Simulation summary

| formula | space group | case | theory | remark | result |
|---|---|---|---|---|---|
| FeCoGaSi | F-43m | - | WC | - | density of states within about 0.4 eV of the Fermi energy 0.589 states/eV per atom |
| Ga3 In4 Se1 Te6 | P-1 | neutral Te-on-Ga antisite defect (Te_Ga) (site 1 of 2), 28-atom cell | HSE | - | density of states within about 0.4 eV of the Fermi energy 0.375 states/eV per atom |
| L12 TiRh3 | - | Re incorporated on the Ti sublattice (Re_Ti), 12.5% Re | SCAN | - | density of states within about 0.4 eV of the Fermi energy 0.708 states/eV per atom |
| C7 Hf5 Ti2 | P-1 | P incorporated on the C sublattice (P_C) (site 2 of 4), 1 in 14 | HSE | - | density of states within about 0.4 eV of the Fermi energy 0.114 states/eV per atom |
| Ga3 Nb10 Sn3 | P1 | neutral vacancy on the Nb sublattice (V_Nb) (next to 1 Ga, 2 Nb and 3 Sn), 32-atom cell | HSE | - | density of states within about 0.4 eV of the Fermi energy 0.453 states/eV per atom |
| Mg4 Ni1 Zn1 | Fmmm | - | HISS | - | density of states within about 0.4 eV of the Fermi energy 0.306 states/eV per atom |
| SrNi4O8 | R-3m | Be substituting for O (site 1 of 2), 1 in 16 | GGA-PBEsol | - | density of states within about 0.4 eV of the Fermi energy 0.414 states/eV per atom; spin polarization near EF 31.70 %; total spin magnetic moment of the cell 6.139 μ_B; largest local magnetic moment (spin contribution) 1.531 μ_B |
| Al1 C1 Co2 Fe1 | P2/m | Mo incorporated on the Fe sublattice (Mo_Fe), 1 in 6 | HSE | - | density of states within about 0.4 eV of the Fermi energy 0.179 states/eV per atom; spin polarization near EF 8.20 %; total spin magnetic moment of the cell 28.1 μ_B; largest local magnetic moment (spin contribution) 2.458 μ_B |
| Pd4Au3Al | I4/mmm | neutral Al-on-Au antisite (next to 4 Al and 8 Pd), 32-atom cell | r2SCAN+SOC | - | density of states within about 0.4 eV of the Fermi energy 0.282 states/eV per atom |
| Ge1 N1 Zr3 | Cmcm | - | TM | - | density of states within about 0.4 eV of the Fermi energy 0.466 states/eV per atom |
| Mo2 N6 Ta1 W3 | P3m1 | neutral vacancy on the N sublattice (V_N) (site 6 of 6), 48-atom cell | r2SCAN+D3(BJ) | - | density of states within about 0.4 eV of the Fermi energy 0.583 states/eV per atom |
| In2Ga2STe3 | R3m | neutral Te vacancy (next to 6 In), 32-atom cell | AM05 | - | density of states within about 0.4 eV of the Fermi energy 0.369 states/eV per atom |
| Ni1 P1 Rh1 | P31m | - | v2-sregTM | - | density of states within about 0.4 eV of the Fermi energy 0.465 states/eV per atom |
| Hf2ZrNb2S10 | P3m1 | V substituting for Nb (site 1 of 2), 1 in 6 | vdW-DF2 | - | density of states within about 0.4 eV of the Fermi energy 0.311 states/eV per atom; spin polarization near EF 10.10 %; total spin magnetic moment of the cell 2.74 μ_B; largest local magnetic moment (spin contribution) 2.019 μ_B |
| Co2 Fe9 Pt1 | P4/mmm | - | HSE | - | density of states within about 0.4 eV of the Fermi energy 0.322 states/eV per atom; spin polarization near EF -35.92 %; largest local magnetic moment (spin contribution) 3.203 μ_B |
| C1 N3 Nb3 Ti1 | Pm-3m | neutral Nb-on-Ti antisite defect (Nb_Ti), 32-atom cell | SCAN+rVV10 | - | density of states within about 0.4 eV of the Fermi energy 0.441 states/eV per atom |
| W2C | Pbcn | P substituting for C, 1 in 8 | DFT-LDA | - | density of states within about 0.4 eV of the Fermi energy 0.517 states/eV per atom |
| Ge1 Pt1 Sn1 | F-43m | - | rSCAN | - | density of states within about 0.4 eV of the Fermi energy 0.373 states/eV per atom |
| N4 Nb1 Ta2 Zr1 | P-6m2 | neutral vacancy on the Nb sublattice (V_Nb), 32-atom cell | r²SCAN | - | density of states within about 0.4 eV of the Fermi energy 0.328 states/eV per atom |
| Cr1 Ni1 Pt6 | P4/mmm | neutral vacancy on the Cr sublattice (V_Cr), 32-atom cell | GGA-PBEsol | doubtful: the cell isn't fully relaxed | density of states within about 0.4 eV of the Fermi energy 1.356 states/eV per atom; spin polarization near EF 26.62 %; total spin magnetic moment of the cell 3.557 μ_B; largest local magnetic moment (spin contribution) 2.176 μ_B |
| B1 La2 Pd4 Rh2 | P4/mmm | neutral vacancy on the Rh sublattice (V_Rh), 36-atom cell | EV93 | - | density of states within about 0.4 eV of the Fermi energy 0.192 states/eV per atom |
| LaFe2Si | R3m | neutral Si vacancy, 32-atom cell | r²SCAN | - | density of states within about 0.4 eV of the Fermi energy 0.721 states/eV per atom; spin polarization near EF -28.23 %; largest local magnetic moment (spin contribution) 2.551 μ_B |
| Sc4 Se3 Si1 | I4/mmm | neutral vacancy on the Se sublattice (V_Se) (site 2 of 2), 32-atom cell | r²SCAN | - | density of states within about 0.4 eV of the Fermi energy 0.425 states/eV per atom |
| TiAl3 | C2/m | Nb substituting for Ti, 1 in 9 | MS-B86bl | - | density of states within about 0.4 eV of the Fermi energy 0.511 states/eV per atom |
| Al2 C1 In1 | P63/mmc | Ga incorporated on the In sublattice (Ga_In), 1 in 8 | GGA-PBEsol | - | density of states within about 0.4 eV of the Fermi energy 0.181 states/eV per atom |
| Co1 Si1 Zr1 | Pnma | Hf incorporated on the Zr sublattice (Hf_Zr), 1 in 8 | BEEF-vdW | - | density of states within about 0.4 eV of the Fermi energy 0.716 states/eV per atom |
| Co2 Ga1 Sc3 | P4/mmm | Mn incorporated on the Co sublattice (Mn_Co), 1 in 8 | HSE12s | - | density of states within about 0.4 eV of the Fermi energy 0.413 states/eV per atom; spin polarization near EF 10.14 %; largest local magnetic moment (spin contribution) 4.444 μ_B |
| Mo1 W1 | Amm2 | neutral vacancy on the Mo sublattice (V_Mo) (site 1 of 3), 36-atom cell | r²SCAN | doubtful | density of states within about 0.4 eV of the Fermi energy 0.507 states/eV per atom |
| Ag5 La1 Zn7 | C2 | - | HISS | - | density of states within about 0.4 eV of the Fermi energy 0.379 states/eV per atom |
| Co1 Nb2 Pt1 | P4/mmm | neutral Co-on-Pt antisite defect (Co_Pt), 32-atom cell | r²SCAN | - | density of states within about 0.4 eV of the Fermi energy 0.806 states/eV per atom |
| Mg6ZnAl | Cmmm | - | GGA-PBEsol | - | density of states within about 0.4 eV of the Fermi energy 0.390 states/eV per atom |
| In1 La1 O1 Y2 | P4/mmm | neutral B at an interstitial site (B_i), 30-atom cell | HSEsol | - | density of states within about 0.4 eV of the Fermi energy 0.475 states/eV per atom |